Computed values

With RPBE, we obtain for a 6-atom Mo cluster on TiN(111), with a full layer of NH in the places of the next N (lowest form found, unreacted with the surface) (remark: the same calculation in r2SCAN+rVV10 missed its lab check; rests on an intact structure that is metastable against reacting with the surface; an idealized termination) an energy per atom to break the cluster up completely into isolated adatoms on the surface of 0.98 eV, an energy required to detach a single atom from the cluster onto the bare surface as an isolated adatom of 1.29 eV, a formation energy per metal atom (reference: bulk metal) of 2.20 eV, a binding energy per atom relative to free atoms (positive = bound) of 3.45 eV, a reaction energy for dissociation into adsorbed fragments of 4 and 2 atoms of 2.06 eV and a reaction energy for dissociation into adsorbed fragments of 3 and 3 atoms of 2.48 eV.
Calculations on a 6-atom Sb cluster on bare α-Al2O3(0001) (lowest form found, unreacted with the surface) with HSE06+D3(BJ)//r2SCAN+rVV10 (remark: the same calculation in r2SCAN+rVV10 missed its lab check) yield an energy per atom to break the cluster up completely into isolated adatoms on the surface of 1.55 eV, a binding energy per atom relative to free atoms (positive = bound) of 2.74 eV and a reaction energy for dissociation into adsorbed fragments of 4 and 2 atoms of 1.24 eV.
With DFT (PBEsol), we obtain for W_4/β-Mo2N(001) (bare surface) (lowest form found, unreacted with the surface) (remark: the same calculation in r2SCAN+rVV10 missed its lab check; rests on an intact structure that is metastable against reacting with the surface) an energy per atom to break the cluster up completely into isolated adatoms on the surface of 0.85 eV, an energy required to detach a single atom from the cluster onto the bare surface as an isolated adatom of 1.70 eV, a formation energy per metal atom (reference: bulk metal) of 1.93 eV, a binding energy per atom relative to free atoms (positive = bound) of 7.21 eV and a reaction energy for dissociation into adsorbed fragments of 2 and 2 atoms of 2.45 eV.
With r2SCAN+rVV10, we obtain for Ni_3 on low-temperature (α) cristobalite SiO2(101), 4.9 F·nm⁻² (lowest form found, unreacted with the surface) (remark: this method missed its lab check; an atom lies within the surface; includes the cost of raising sunken adatoms to the surface; rests on an intact structure that is metastable against reacting with the surface) an energy per atom to break the cluster up completely into isolated adatoms on the surface of 1.20 eV and an energy required to detach a single atom from the cluster onto the bare surface as an isolated adatom of 2.16 eV.